Simulation summary

| Formula | Theory | Remark | Result |
|---|---|---|---|
| amorphous Ge29As5Te66 | r²SCAN with HSE06's shift | a learned potential made the glass; this method failed a lab check: Tauc gap, between like materials | calculated optical band gap (Tauc) 0.577 eV |
| a-Ti–Nb–O (25.1 at.% Ti, 7.1 at.% Nb and 67.8 at.% O) | r²SCAN with HSE06's shift | a learned potential made the glass | calculated optical band gap (Tauc) 3.94 eV; index of refraction at 633 nm 2.418 |
| a-Sn–Zn–Si–O (16.9 at.% Sn, 10.3 at.% Zn, 9.6 at.% Si and 63.2 at.% O) | r²SCAN with HSE06's shift | a learned potential made the glass | calculated optical band gap (Tauc) 2.79 eV; index of refraction at 633 nm 1.896 |
| a-GeAsSe (atomic ratio Ge:As:Se = 23:17:60) | r²SCAN with HSE06's shift | a learned potential made the glass; this method failed a lab check: Tauc gap, between like materials | calculated optical band gap (Tauc) 1.58 eV |
| amorphous Si37Sb20Te43 | r²SCAN with HSE06's shift | a learned potential made the glass; this method failed a lab check: Tauc gap, between like materials | calculated optical band gap (Tauc) 0.857 eV |
| a-GaSbTe (atomic ratio Ga:Sb:Te = 8:48:44) | r²SCAN with HSE06's shift | a learned potential made the glass; this method failed a lab check: Tauc gap, between like materials | calculated optical band gap (Tauc) 0.422 eV |
| a-Zr–Si–Ta–O (23 at.% Zr, 6.6 at.% Si, 3.3 at.% Ta and 67.2 at.% O) | r²SCAN with HSE06's shift | a learned potential made the glass | calculated optical band gap (Tauc) 5.10 eV; index of refraction at 633 nm 2.060 |
| a-GeSiTe (atomic ratio Ge:Si:Te = 36:27:37) | r²SCAN with HSE06's shift | a learned potential made the glass; this method failed a lab check: Tauc gap, between like materials | calculated optical band gap (Tauc) 0.616 eV |
| a-Ti–Zr–Nb–O (13.8 at.% Ti, 11.6 at.% Zr, 6.8 at.% Nb and 67.8 at.% O) | r²SCAN with HSE06's shift | a learned potential made the glass | calculated optical band gap (Tauc) 4.12 eV; index of refraction at 633 nm 2.283 |
| amorphous As18Se82 | r²SCAN with HSE06's shift | a learned potential made the glass; this method failed a lab check: Tauc gap, between like materials | calculated optical band gap (Tauc) 1.51 eV |
| a-Si–Al–B–O (20.5 at.% Si, 13.3 at.% Al, 2.2 at.% B and 64.1 at.% O) | r²SCAN with HSE06's shift | a learned potential made the glass | calculated optical band gap (Tauc) 6.41 eV; index of refraction at 633 nm 1.520 |
| amorphous Sn68Ga32 oxide | r²SCAN with HSE06's shift | a learned potential made the glass | calculated optical band gap (Tauc) 2.46 eV; index of refraction at 633 nm 2.020 |
| a-In–Sn–W–O (18.1 at.% In, 9.2 at.% Sn, 6.8 at.% W and 65.9 at.% O) | r²SCAN with HSE06's shift | a learned potential made the glass | calculated optical band gap (Tauc) 3.20 eV; index of refraction at 633 nm 2.080 |
| a-SiTeSe (atomic ratio Si:Te:Se = 48:23:29) | r²SCAN with HSE06's shift | a learned potential made the glass; this method failed a lab check: Tauc gap, between like materials | calculated optical band gap (Tauc) 1.66 eV |
| a-Al–Si–Ti–O (20.6 at.% Al, 11 at.% Si, 5.1 at.% Ti and 63.2 at.% O) | r²SCAN with HSE06's shift | a learned potential made the glass | calculated optical band gap (Tauc) 4.29 eV; index of refraction at 633 nm 1.701 |
| a-Si–Y–O–N (27.3 at.% Si, 14.7 at.% Y, 20.3 at.% O and 37.7 at.% N) | r²SCAN with HSE06's shift | a learned potential made the glass | calculated optical band gap (Tauc) 4.21 eV; index of refraction at 633 nm 2.047 |